Computed values

## a-InGaZnO4 obtained at a quenching rate of 3 K ps⁻¹, O atom (bonded to 2 In and 1 Zn at 1.93 to 2.14 Å), sample 5, generated by quenching, no defect introduced
LAK on r2SCAN geometries results
remark: such values missed their lab check; a learned potential made the glass
C_Q(¹⁷O): 3.84 MHz

## amorphous In-Ga-Zn oxide (In:Ga:Zn = 3:1:1), O atom (bonded to 2 In, 1 Ga and 1 Zn at 1.87 to 2.54 Å), defect-free, quenched sample 3
LAK on r2SCAN geometries results
remark: such values missed their lab check; a learned potential made the glass
C_Q(¹⁷O): -2.45 MHz

## reaction CO2* → CO* + O* on Si-terminated CoSi2(111) precovered with 3.6 CO per nm², slab area 1.12 × 10⁻¹⁴ cm² per cell
harmonic transition-state theory on r2SCAN+rVV10//rev-vdW-DF2 results
remark: the same calculation in rev-vdW-DF2 missed its lab check on clean surfaces' barriers
log10 of the forward rate constant in s⁻¹ at 200 °C: 3.8
log10 of the forward rate constant in s⁻¹ at 300 °C: 5.6
log10 of the forward rate constant in s⁻¹ at 400 °C: 6.9
log10 of the reverse rate coefficient in s⁻¹ per surface site at 300 °C, for unit coverages of the reacting species: 9.9

## gaseous LaH3, name: lanthanum trihydride
binary-encounter-Bethe (BEB) theory on Hartree-Fock orbitals with an ωB97M-V threshold results
remark: not checked against measurements; Hartree-Fock's electronic state may differ from DFT's
maximum of the total ionization cross section σ_ion(E) for electron collisions: 8.28 Å²
E(σ_max) for electron-impact ionization: 52 eV

## F migration (inward) at NiSi2(111) (Si termination), F coverage 2.0 × 10¹⁴ cm⁻², on-surface → subsurface (to 2.58 Å depth), lowest-energy site for each
rev-vdW-DF2 results
remark: not checked against measurements; a whole plane shifted sideways, so it may depend on the slab's size; a lower route may have been missed
overall energy barrier without zero-point correction: 4.23 eV
change in the energy barrier on including zero-point energy: -0.01 eV
pre-exp. factor (300 °C): 1.2e+12 s⁻¹

## zinc-blende AlAs (F-43m), diffusion of interstitial nitrogen, path: the lowest for long-range travel, charge -1
HSE06 results
remark: not checked against measurements
minimum eigenvalue of ΔPij = Pij(saddle) − ⟨Pij(ground state)⟩, averaged over orientations, P being the elastic dipole tensor (positive for expansion): -6.8 eV
intermediate principal value of the saddle-point elastic dipole tensor relative to the orientation-averaged ground state (positive = expansive): -1.8 eV
ΔP_max, largest principal elastic dipole of the transition state after subtracting the orientation-averaged ground-state dipole (positive for dilatation of the crystal): 3.7 eV

## BuNH2 adsorbed on Si0.5Ge0.5(100)-(2×1), with one H on each dimer atom, adsorbed without dissociation, 0.82/nm²
r2SCAN+rVV10 results
remark: one random arrangement of the alloy
closest nonbonded contact between adsorbate N and surface Ge: 3.49 Å

## gas-phase reaction CH3I → CH3 + I
a collision-limit estimate on PBE0-D3(BJ) results
remark: not checked against measurements
log10(k∞,max/s⁻¹) at 200 °C: -9.1
log10(k∞,max/s⁻¹) at 300 °C: -4.6
log10(k∞,max/s⁻¹) at 400 °C: -1.5

## wurtzite ZnO, silicon-vacancy pair (Si_{Zn}–V_{Zn}), charge +1, spin 1/2, about C1 symmetry, nucleus: Zn with 4 O at 1.97 to 1.98 Å, 3.56 Å from the atom with the most spin
HSE06 results
remark: the isotropic part lacks core polarization
a_iso(⁶⁷Zn): -1.72 MHz
Zn-67 anisotropic HFCC A_dip (A∥ = A_iso + 2A_dip): -0.10 MHz

## gas-phase dissociative ionization e⁻ + GaMe2(dmp) → GaMe2⁺ + dmp + 2 e⁻, dmp: 3-dimethylaminopropyl
PBE0-D3(BJ)//ωB97X-D3(BJ) results
remark: not checked against measurements
thermochemical threshold at 0 K: 9.58 eV

## Si (Fd-3m), carbon interstitial at the 90° Shockley partial, Burgers vector 1/6⟨112⟩, line along ⟨110⟩, glide plane (111), core structure: glide set, with the single-period reconstruction, one defect per 15.4 Å of line
HSE06 on r2SCAN geometries results
remark: not checked against measurements
equilibrium charge state q at the dislocation core for EF = E_VBM + Eg/2: 0.00 e
most stable charge state in the bulk with the Fermi level at mid-gap: 0.00 e
(0/-1) transition level above the bulk valence band maximum for the defect at the dislocation core: 0.72 eV
(-1/-2) transition level above the bulk valence band maximum for the defect at the dislocation core: 0.90 eV
ε(+1/0) − E_VBM in the bulk: 0.32 eV
ε(0/-1) − E_VBM in the bulk: 1.02 eV

## surface reaction AlH(CH3)2F(ads) + RuF4(ads) → Ru(CH3)F4(ads) + AlH(CH3)F(ads) on Al-terminated RuAl(100)
rev-vdW-DF2 results
remark: this method puts whole depositions too far uphill
reaction energy with each species adsorbed separately: 0.28 eV

## gas-phase ion-pair formation e⁻ + Ir(MeCp)(chd) → Ir(MeCp)⁻ + chd⁺ + e⁻, chd: 1,3-cyclohexadiene
B2GP-PLYP-D3(BJ)//ωB97X-D3(BJ) results
remark: not checked against measurements
thermochemical threshold at 0 K: 12.15 eV

## HCHO/RhSi(011) (MnP-type, Si-terminated, axes b < a < c)
r2SCAN+rVV10//rev-vdW-DF2 results
remark: the same calculation in rev-vdW-DF2 missed its lab check
adsorption energy E_ads (negative = bound): -1.86 eV
formation energy referenced to gas-phase CH4, H2O and H2: 0.75 eV

## clean (110) surface of tungsten, WOCl4 adsorbed, 1.13 nm² of surface per supercell
RPBE//r2SCAN+rVV10 results
remark: not checked against measurements; the adsorbed molecule has a nearly broken bond
molecular ΔE_ads (negative for binding): -2.63 eV

## reaction Ti(N(CH3)2)2(NH)Cl2* → Ti(N(CH3)2)2(NH)Cl* + Cl* on N/Ti-terminated TiN(100)
rev-vdW-DF2 results
remark: this method missed its lab check
forward activation barrier from the adsorbed reactant: 0.57 eV

## gas-phase oxidative addition of NH3 to Mo(C6H6)(CO)2 to form MoH(C6H6)(NH2)(CO)2
r2SCAN-D4//ωB97X-D3(BJ) results
remark: the same calculation in ωB97M-V missed its lab check on transition metals' reaction enthalpies
enthalpy of reaction at 298 K: -36.9 kJ/mol

## the gas-phase dissociation IrBr(CO) → IrBr + CO
CCSD(T)//ωB97X-D3(BJ) results
remark: not checked against measurements
bond dissociation energy at 0 K: 2.48 eV

## an isolated pair of neutral Sn and Pb atoms, lowest electronic state found, the interaction energy over the bare nuclei's repulsion
scalar-relativistic r2SCAN results
remark: not checked against measurements; lacks spin-orbit coupling, which matters here
Coulomb screening factor for atoms 2 Å apart: 0.000105
Coulomb screening factor for atoms 2.2 Å apart: -3.89e-06
Coulomb screening factor for atoms 2.4 Å apart: -6.55e-05

## an isolated pair of neutral Ca and Fe atoms, lowest electronic state found, spin-unrestricted
scalar-relativistic r2SCAN results
⟨S²⟩ value at R = 0.2 Å: 2.01
⟨S²⟩ value at R = 0.25 Å: 2.01
⟨S²⟩ value at R = 0.3 Å: 2.01
⟨S²⟩ value at R = 0.35 Å: 2.01
⟨S²⟩ value at R = 0.4 Å: 2.01
⟨S²⟩ value at R = 0.45 Å: 2.01

## GeO2 with an amorphous structure, reaction Ge-O + H2O → Ge-OH + H-O of one molecule with one Ge-O bond, at one 1.77 Å bond picked for a low transition state and for a low product, with the attacked Ge bonded to 4 O, and the leaving O to 2 Ge at an angle of 114° to the bond, in the product
r2SCAN+rVV10 results
remark: a learned potential made the glass
distance of the departing oxygen atom from the attacked germanium atom: 3.34 Å
Ge–O_mol distance at the attacked Ge: 1.77 Å
distance between the O of the molecule and the transferred H: 1.69 Å
separation between the departing oxygen and the hydrogen being transferred: 0.99 Å

## cubic In2O3, magnesium-for-indium substitution, In(C2) site, q = +1, without phonon-carrier scattering, n_def = 1e20 cm⁻³, T = 300 K, RTA
HSE06 (partly with r2SCAN force constants) + T-matrix and Boltzmann transport results
remark: the same calculation in r2SCAN missed its lab check on dopants that give free carriers; the defect's scattering is probably a little low
frequency below which phonons contribute 50% of κL: 1.4 THz
phonon MFP at 50% thermal conductivity accumulation: 120 nm

## α-quartz SiO2 (P3221), F on O's site next to interstitial H, in its lowest form at each charge
HSE06 results
remark: not checked against measurements
formation energy change ΔE_form of the defect in charge state 0 for a -1.5% hydrostatic change in cell volume: 83 meV
formation energy change ΔE_form of the defect in charge state 0 for a +1.5% hydrostatic change in cell volume: -78 meV
strain-induced shift in formation energy under -2% in-plane biaxial strain on (001), charge state q = 0: 220 meV
strain-induced shift in formation energy under +2% in-plane biaxial strain on (001), charge state q = 0: -189 meV
E_form(ε = -1%) − E_form(ε = 0), uniaxial σ ∥ [100], q = 0, lowest-energy orientation: 25 meV
E_form(ε = +1%) − E_form(ε = 0), uniaxial σ ∥ [100], q = 0, lowest-energy orientation: -63 meV

## β-Si3N4, sulfur-for-nitrogen substitution, global-minimum configuration found for each charge state
HSE06 results
remark: a doubtful state; not checked against measurements
minimum eigenvalue of the elastic dipole tensor P(q = -1), electron chemical potential at the VBM (positive for a defect that expands the host): 6.7 eV
intermediate principal value of the force dipole tensor (elastic dipole, positive for dilation of the crystal) in the -1 charge state, EF at the valence band top: 14.8 eV
maximum principal elastic dipole, charge -1, EF − E_VBM = 0 (positive for expansion): 25.1 eV